When a Ga atom (bonded to 4 O; 2.92 Å from the defect) at interstitial H (charge +1; as a hydroxyl; nearest metals Ga at 2.5 Å, In at 2.7 Å, Ga at 2.9 Å, In at 3.1 Å and Zn at 3.1 Å) in amorphous InGaZnO4 quenched at 3 K/ps is calculated with HSE06 on r2SCAN geometries (remark: such values missed their lab check; a learned potential made the glass), the quadrupole interaction constant C_Q of the ⁷¹Ga nucleus is 20.9 MHz.
We ran ωB97M-V//r2SCAN+rVV10 on the etch step *Ga + *OH + HF(g) + HF(g) → *Ga-F + HF(g) + H2O(g) (HF turning OH into H2O, with a second HF as the proton's relay) on OH/H2O-terminated GaN(0001) (3:1 ratio, one ligand on every top Ga) (1.05 nm² cell) (remark: not checked against measurements; other bonds change too; the polar slab has an unscreened field; the surface is metastable, as it has a lower form) and found that its pre-reaction coadsorption energy of both molecules, negative when bound is -1.13 eV.
When a Pca2_1 HfO2 (100) slab in vacuum (6 cation layers) (polar axis c, 1×2 cell, bare, doped with 2 Sc for Hf and 1 O vacancy per 51 Å² cell, dopants in the middle layers) is calculated with r2SCAN on r2SCAN+rVV10 geometries (remark: not checked against measurements; the doped film is only metastable; includes a rearrangement of a face), the solution energy of Sc taking up bixbyite Sc2O3 and giving off monoclinic HfO2 is 0.623 eV per Sc and the unsigned change in vacuum-level step relative to the undoped film is 0.27 eV.
When W(CO)6 on clean InP(110) (coverage 0.68 per nm², intact) is calculated with r2SCAN+rVV10, the Bader net charge on the adsorbed molecule or its fragments is -0.06 e and the adsorption-induced change in vacuum level, ΔE_vac is -0.40 eV.